DFT results

Q: What does HSE06-D3(BJ)//r²SCAN+rVV10 give for the reaction Hf* + 4 F* + 3 H2O(g) → Hf vacancy + HfF(OH)3(g) + 3 HF(g) at a top Hf atom (originally bonded to 6 F) on (100) HfF$_{4}$ surface (1.52 nm² supercell) (remark: r2SCAN+rVV10 missed its lab check on which materials etch)?
A: The overall reaction energy per atom removed is 4.74 eV.

Q: What does rev-vdW-DF2//r²SCAN+rVV10 give for the reaction Al* + 3 F* + 2 PEt3(g) → AlF3(PEt3)2(g) at the added Al atom (originally bonded to 5 F) on α-AlF$_{3}$(01$\bar{1}$2) with one extra AlF$_{3}$ formula unit (1.92 nm² supercell) (remark: not checked against measurements)?
A: The overall reaction energy per atom removed is 0.67 eV.

Q: What does HSE06-D3(BJ)//r²SCAN+rVV10 give for the reaction Sc* + 3 F* + 3 CH3COOH(g) → Sc vacancy + Sc(CH3COO)3(g) + 3 HF(g) at a top Sc atom (originally bonded to 5 F) on ScF$_{3}$(100) at its fivefold site (1.62 nm² supercell) (remark: r2SCAN+rVV10 missed its lab check on which materials etch; includes a rearrangement of the surface; the vacancy's form may be peculiar to r2SCAN+rVV10)?
A: The overall reaction energy per atom removed is 5.25 eV.

Q: What does HSE06-D3(BJ)//r²SCAN+rVV10 give for the reaction Sn* + 4 F* + Htfac(g) → Sn vacancy + SnF3(tfac)(g) + HF(g) (tfac = trifluoroacetylacetonate) at a top Sn atom (originally bonded to 5 O and 1 F) on fluorinated rutile SnO2(110), with 9.3 F per nm² (1.29 nm² cell) (remark: r2SCAN+rVV10 missed its lab check on which materials etch; sensitive to the slab's thickness)?
A: The overall reaction energy per atom removed is 5.45 eV.

Task: estimate the r²SCAN+rVV10 result for the reaction Hf* + 4 F* + 3 Hdmae(g) → Hf vacancy + HfF(dmae)3(g) + 3 HF(g) (dmae = 2-dimethylaminoethoxide) at a top Hf atom (originally bonded to 6 F; already out on the surface, 6.3 Å from its lattice site) on F-terminated m-HfO$_{2}$($\bar{1}$11) (18.3 F nm⁻²) (rebuilt surface, 1.31 nm² simulation cell) (remark: this method missed its lab check on which materials etch; the surface has many rebuilt forms, and lower ones may exist; the surface is metastable, as it has a lower form).
Answer: overall reaction energy per atom removed 2.43 eV

Q: What does r²SCAN+rVV10 give for the etch reaction PdCl2(s) + HBr(g) → PdClBr(g) + HCl(g) of PdCl$_{2}$ in its bulk form (Pnnm) (remark: another spin state is close in energy)?
A: The overall reaction energy per atom removed is 2.66 eV.

Task: estimate the rev-vdW-DF2//r²SCAN+rVV10 result for the etch reaction 1/2 Al2O3(s) + 3 HCl(g) + 2 THF(g) → AlCl3(THF)2(g) + 1.5 H2O(g) of Al$_{2}$O$_{3}$ in its bulk form (R-3c) (remark: only r2SCAN+rVV10 has a lab check's verdict).
Answer: overall reaction energy per atom removed -0.74 eV